## low-density a-InGaZnO4 (ρ = 4.75 g/cm³), O atom (bonded to 2 In, 1 Ga and 1 Zn at 1.91 to 2.27 Å), quenched, defect-free, sample ID 4
LAK on r2SCAN geometries results
remark: such values missed their lab check; a learned potential made the glass
oxygen-17 quadrupolar coupling C_Q: 1.73 MHz

## a-InGaZnO (In:Ga:Zn = 2:1:1), O atom (bonded to 2 In and 2 Zn; 3.32 Å from the defect) at interstitial H (charge -1; as a hydroxyl; nearest metals Ga at 2.3 Å, Zn at 2.5 Å, In at 2.7 Å, In at 2.8 Å and Zn at 2.8 Å)
r²SCAN results
remark: such values missed their lab check; a learned potential made the glass; it may ionize in a larger cell; metals trap two of the electrons, and in HSE06 such forms are almost never as stable as charge +1; includes a lasting rearrangement of the glass; the sign means little, as η is near 1
oxygen-17 quadrupolar coupling C_Q: 1.50 MHz
asymmetry η_Q of the quadrupole coupling tensor: 0.93

## a-InGaZnO (In:Ga:Zn = 2:2:1), O atom (bonded to 1 In and 2 Ga; 3.39 Å from the defect) at interstitial H (charge +1; as a hydroxyl; nearest metals Ga at 2.4 Å, Zn at 2.5 Å, Ga at 2.5 Å, Ga at 2.8 Å and In at 2.9 Å)
HSE06 on r2SCAN geometries results
remark: such values missed their lab check; a learned potential made the glass; includes a lasting rearrangement of the glass
oxygen-17 quadrupolar coupling C_Q: 5.48 MHz

## a-InGaZnO (In:Ga:Zn = 5:1:6), O atom (bonded to 1 In and 3 Zn at 1.94 to 2.08 Å), quenched, defect-free, sample ID 3
HSE06 on r2SCAN geometries results
remark: such values missed their lab check; a learned potential made the glass
oxygen-17 quadrupolar coupling C_Q: -2.03 MHz

## amorphous indium-zinc oxide (1:2 In:Zn), O atom (bonded to 2 In and 2 Zn; 2.87 Å from the defect) at an O vacancy holding two H (charge 0; as two H on metals; the missing O was bonded to 4 In; nearest metals In at 2.3 Å, In at 2.6 Å, In at 2.6 Å, In at 2.8 Å and Zn at 3.0 Å)
HSE06 on r2SCAN geometries results
remark: such values missed their lab check; a learned potential made the glass; the sign means little, as η is near 1
oxygen-17 quadrupolar coupling C_Q: -2.75 MHz

## amorphous gallium-zinc oxide (1:5 Ga:Zn), O atom (bonded to 1 Ga and 3 Zn; 2.67 Å from the defect) at an O vacancy holding one H (charge +1; as H on metal; the missing O was bonded to 1 Ga and 2 Zn; nearest metals Ga at 1.9 Å, Zn at 2.0 Å, Zn at 2.6 Å, Zn at 2.8 Å and Zn at 2.9 Å)
HSE06 on r2SCAN geometries results
remark: such values missed their lab check; a learned potential made the glass; includes a lasting rearrangement of the glass
oxygen-17 quadrupolar coupling C_Q: 2.63 MHz

## a-InGaZnO (In:Ga:Zn = 1:3:2), O atom (bonded to 1 In, 1 Ga and 2 Zn; 2.45 Å from the defect) at an O vacancy holding one H (charge -1; as H on metal; the missing O was bonded to 3 Ga and 1 Zn; nearest metals Ga at 2.0 Å, Ga at 2.2 Å, Ga at 2.4 Å, Zn at 2.4 Å and Ga at 3.0 Å)
LAK on r2SCAN geometries results
remark: such values missed their lab check; a learned potential made the glass; it may ionize in a larger cell; metals trap two of the electrons, and in HSE06 such forms are almost never as stable as charge +1; includes a lasting rearrangement of the glass
oxygen-17 quadrupolar coupling C_Q: 1.30 MHz

## a-InGaZnO (In:Ga:Zn = 4:2:3), O atom (bonded to 3 In and 1 Zn; 2.90 Å from the defect) at an O vacancy holding one H (charge +1; as H on metal; the missing O was bonded to 1 In, 1 Ga and 2 Zn; nearest metals Zn at 1.8 Å, Zn at 2.1 Å, In at 2.5 Å, Ga at 2.9 Å and Zn at 3.4 Å)
LAK on r2SCAN geometries results
remark: such values missed their lab check; a learned potential made the glass
oxygen-17 quadrupolar coupling C_Q: 3.03 MHz